Within HSE06 without dispersion (on r2SCAN+U+rVV10's structures), MnH4P2O6 (space group C2/c) (scheme: MBD-FI, parts: layers) is found to have an exfoliation energy (HSE06, no vdW correction) of -3.1 meV/Å².
ZnNiP₂S₆ (space group P2₁) (scheme: MBD-FI, parts: layers) was studied in HSE06 without dispersion (on r2SCAN+rVV10's structures), where its exfoliation energy (HSE06, no vdW correction) equals -2.6 meV/Å².
Within HSE06 without dispersion (on r2SCAN+rVV10's structures), Zr₅Te₆ (space group P6₃/mmc) (scheme: MBD-FI, parts: layers) is found to have an exfoliation energy (HSE06, no vdW correction) of 5.6 meV/Å².
Within the tool for HSE06 with many-body dispersion, 1T-GeS2 (space group P-3m1) (scheme: MBD-FI, parts: layers) is found to have an exfoliation energy (HSE06, no vdW correction) of -4.5 meV/Å².
Within HSE06 without dispersion (on r2SCAN+rVV10's structures), Pd₁₉Ga₂Te₃₀Br₆ (space group P1̄) (scheme: MBD-FI, parts: layers) is found to have an exfoliation energy (HSE06, no vdW correction) of -1.5 meV/Å².